Simulation summary

Compound, Symmetry, Method, Result
Na4Y3USe8, "R-3m, rhombohedral", r2SCAN+rVV10, minimum Y–Se interatomic distance 2.87 Å; minimum U–Se interatomic distance 2.93 Å; minimum Na–Se interatomic distance 2.97 Å
CaCuGa, "Imm2, orthorhombic", r²SCAN, minimum Cu–Ga interatomic distance 2.54 Å; minimum Ca–Cu interatomic distance 2.99 Å; minimum Ca–Ga interatomic distance 3.03 Å
Na2Ca3Si6O16, "P-1, triclinic", r²SCAN, minimum Si–O interatomic distance 1.58 Å; minimum Na–O interatomic distance 2.24 Å; minimum Ca–O interatomic distance 2.27 Å
NiAu2GeO4, "P2/m, monoclinic", r2SCAN+U, minimum Ge–O interatomic distance 1.86 Å; minimum Ni–O interatomic distance 2.05 Å; minimum Au–O interatomic distance 2.09 Å
Sr2NiB10, "Pbam, orthorhombic", r²SCAN, d_NN(B–B) 1.72 Å; minimum Ni–B interatomic distance 2.10 Å; minimum Sr–B interatomic distance 2.92 Å
Na3BeAlSi2O8, "P21212, orthorhombic", r²SCAN, minimum Si–O interatomic distance 1.61 Å; minimum Be–O interatomic distance 1.62 Å; minimum Al–O interatomic distance 1.75 Å; minimum Na–O interatomic distance 2.28 Å
SrYPd4In2, "P-6m2, hexagonal", r²SCAN, minimum Pd–In interatomic distance 2.73 Å; minimum Y–Pd interatomic distance 2.86 Å; minimum Sr–Pd interatomic distance 3.26 Å
Hf2C, "Pnma, orthorhombic", r²SCAN, minimum Hf–C interatomic distance 2.26 Å
V3CoNi4, I4/mmm, r²SCAN, d_NN(Ni–Ni) 2.47 Å; minimum V–Co interatomic distance 2.47 Å; d_NN(V–V) 2.47 Å
Pd7Cu2, "C2/m, monoclinic", r²SCAN, minimum Pd–Cu interatomic distance 2.64 Å; d_NN(Pd–Pd) 2.69 Å
Mn3O5F, "P2/m, monoclinic", r2SCAN+U, minimum Mn–O interatomic distance 1.86 Å; minimum Mn–F interatomic distance 2.04 Å
La5Zn2Ga5, C2/m, r²SCAN, minimum Zn–Ga interatomic distance 2.58 Å; d_NN(Ga–Ga) 2.62 Å; minimum La–Zn interatomic distance 3.12 Å; minimum La–Ga interatomic distance 3.13 Å
Ba3Bi2InO9, P-3m1, r²SCAN, minimum Bi–O interatomic distance 2.11 Å; minimum In–O interatomic distance 2.14 Å; minimum Ba–O interatomic distance 3.01 Å
Cr3NiN, "P21/m, monoclinic", r²SCAN, minimum Cr–N interatomic distance 1.95 Å; minimum Cr–Ni interatomic distance 2.49 Å
Ba5Au3, "I4/mcm, tetragonal", r²SCAN, d_NN(Au–Au) 2.95 Å; minimum Ba–Au interatomic distance 3.43 Å
BaCd2SbP, "P3m1, trigonal", r2SCAN+rVV10, minimum Cd–P interatomic distance 2.74 Å; minimum Cd–Sb interatomic distance 2.83 Å; minimum Ba–P interatomic distance 3.27 Å
Cs3Rb2H5, C2/m, r2SCAN+rVV10, minimum Cs–H interatomic distance 2.81 Å; minimum Rb–H interatomic distance 3.08 Å
La3Pd4Au2, "C2/m, monoclinic", r²SCAN, d_NN(Pd–Pd) 2.67 Å; minimum Pd–Au interatomic distance 2.70 Å; minimum La–Pd interatomic distance 3.07 Å
MgMnV2O6, C2/c, r2SCAN+U, minimum V–O interatomic distance 1.72 Å; minimum Mg–O interatomic distance 2.05 Å; minimum Mn–O interatomic distance 2.10 Å
LiRaSb, P63/mmc, r2SCAN+rVV10, minimum Li–Sb interatomic distance 2.87 Å; minimum Li–Ra interatomic distance 3.73 Å
ScMn4Si2, "P42/mnm, tetragonal", r²SCAN, minimum Mn–Si interatomic distance 2.43 Å; minimum Sc–Si interatomic distance 2.89 Å
La2CuAgAs2O2, "P-4m2, tetragonal", r²SCAN, minimum La–O interatomic distance 2.39 Å; minimum Ag–As interatomic distance 2.54 Å; minimum Cu–As interatomic distance 2.54 Å
HfPtCuAl, "F-43m, cubic", r²SCAN, minimum Hf–Cu interatomic distance 2.73 Å; minimum Hf–Pt interatomic distance 2.73 Å; minimum Pt–Al interatomic distance 2.73 Å
Pt2CuGa, "I4/mmm, tetragonal", r²SCAN, minimum Pt–Cu interatomic distance 2.65 Å; minimum Pt–Ga interatomic distance 2.65 Å